Calculated properties

r²SCAN run on intermetallic Mo12RhPb3 (space group Fm-3, No. 202) finished: electronic density of states near the Fermi level (within about 0.4 eV) = 0.717 states/eV per atom, energy relative to the composition-weighted average of Mo3Rh and Mo3Pb in their Pm-3n forms = -0.767 meV/atom
LDA run on intermetallic Pd9Sn2Pb (space group P-3m1, No. 164) finished: electronic density of states near the Fermi level (within about 0.4 eV) = 0.436 states/eV per atom, energy relative to the composition-weighted average of Pd3Sn and Pd3Pb in their Pm-3m forms = 2.082 meV/atom
r2SCAN+SOC run on calcium iridium boride CaIrB (space group C2/m, No. 12) finished: electronic density of states near the Fermi level (within about 0.4 eV) = 0.280 states/eV per atom
r2SCAN+rVV10 run on titanium manganese telluride Ti2MnTe6 (space group P-3m1, No. 164) finished: electronic density of states near the Fermi level (within about 0.4 eV) = 0.452 states/eV per atom, DOS spin polarization near E_F = 29.43 %, max. atomic spin moment m_s = 3.603 μB
TM run on PdCu2In (space group P4/mmm), neutral Cu vacancy, 32-atom cell finished: electronic density of states near the Fermi level (within about 0.4 eV) = 0.361 states/eV per atom
r²SCAN run on intermetallic ScAuAl (space group P-62c, No. 190), Zn_Au (next to 6 Al and 3 Sc), substituted fraction x = 1/12 finished: electronic density of states near the Fermi level (within about 0.4 eV) = 0.380 states/eV per atom
TPSS run on VSiSb (space group P4/nmm), Nb substituting for V, 1 in 8 finished: electronic density of states near the Fermi level (within about 0.4 eV) = 0.286 states/eV per atom
r²SCAN run on intermetallic Gd3Ni3Al2Ga (space group Amm2, No. 38) finished: electronic density of states near the Fermi level (within about 0.4 eV) = 0.664 states/eV per atom, DOS spin polarization near E_F = 3.76 %, max. atomic spin moment m_s = 6.891 μB
HSE06 run on Pt2AuCu5 (space group I4/mmm), Pd substituting for Cu (next to 8 Cu and 4 Pt), 1 in 20 finished: electronic density of states near the Fermi level (within about 0.4 eV) = 0.258 states/eV per atom
optB88-vdW run on barium gallium telluride Ba2GaTe4 (space group P21/m, No. 11) (remark: doubtful) finished: electronic density of states near the Fermi level (within about 0.4 eV) = 0.054 states/eV per atom
HSE06 run on barium calcium iridium oxide Ba3CaIr2O9 (space group P-3m1, No. 164), N_O (next to 2 Ir), 11.1% N doping finished: electronic density of states near the Fermi level (within about 0.4 eV) = 0.084 states/eV per atom, DOS spin polarization near E_F = -96.19 %, M_tot per cell = 1 μB, max. atomic spin moment m_s = 0.221 μB
HSE06 run on intermetallic Mn2Pd3Au6 (space group C2/m, No. 12) finished: electronic density of states near the Fermi level (within about 0.4 eV) = 0.272 states/eV per atom, DOS spin polarization near E_F = -14.32 %, max. atomic spin moment m_s = 4.494 μB
r2SCAN+rVV10 run on Y2Ir3GaSi4 (space group C222), Pb substituting for Si (site 3 of 3), 1 in 12 finished: electronic density of states near the Fermi level (within about 0.4 eV) = 0.426 states/eV per atom
rev-vdW-DF2 run on hafnium niobium antimonide HfNb2Sb (space group Cmcm, No. 63), Sn_Sb, 25% Sn doping finished: electronic density of states near the Fermi level (within about 0.4 eV) = 0.750 states/eV per atom
GGA-PBEsol run on intermetallic CaAu6Zn6 (space group C2/m, No. 12), neutral V_Zn (site 1 of 2), 26 atoms per supercell finished: electronic density of states near the Fermi level (within about 0.4 eV) = 0.302 states/eV per atom
GGA-PBEsol run on MnAgIn2Te4 (space group I-42m), Hg substituting for In, 1 in 8 finished: electronic density of states near the Fermi level (within about 0.4 eV) = 0.294 states/eV per atom, DOS spin polarization near E_F = -67.36 %, M_tot per cell = 17.33 μB, max. atomic spin moment m_s = 3.982 μB
HSE06 run on γ-Nb4N3 (space group I4/mmm, No. 139), Co_Nb (4-fold site), 25% Co doping finished: electronic density of states near the Fermi level (within about 0.4 eV) = 0.422 states/eV per atom
r²SCAN run on intermetallic MgGa3 (space group Pm-3m, No. 221), neutral Ga_i, 32 atoms per supercell (remark: doubtful) finished: electronic density of states near the Fermi level (within about 0.4 eV) = 0.348 states/eV per atom
r²SCAN run on barium tantalum niobium oxide Ba2TaNbO6 (space group Fm-3m, No. 225), Fe_Ta, substituted fraction x = 1/4 (remark: doubtful) finished: electronic density of states near the Fermi level (within about 0.4 eV) = 0.205 states/eV per atom, M_tot per cell = 2.369 μB
v2-sregTM run on TiFe2Al (space group P4/mmm), Cd substituting for Al, 12.5% Cd finished: electronic density of states near the Fermi level (within about 0.4 eV) = 0.758 states/eV per atom, M_tot per cell = 7.531 μB, max. atomic spin moment m_s = 0.819 μB
GFN1-xTB (tight binding) run on 4H-NbSe2, Al_Nb (site 3 of 3), substituted fraction x = 1/12 finished: electronic density of states near the Fermi level (within about 0.4 eV) = 1.089 states/eV per atom
HSE06 run on intermetallic ZrIr2Cu (space group P4/mmm, No. 123), Au_Ir, 25% Au doping finished: electronic density of states near the Fermi level (within about 0.4 eV) = 0.205 states/eV per atom
HSE06 run on titanium indium oxide Ti3InO (space group Cmcm, No. 63), neutral Ti_In, 30 atoms per supercell finished: electronic density of states near the Fermi level (within about 0.4 eV) = 0.459 states/eV per atom
r²SCAN run on Ba8Pt5 (space group Amm2), neutral Ba vacancy (4-fold site), 26-atom cell finished: electronic density of states near the Fermi level (within about 0.4 eV) = 0.609 states/eV per atom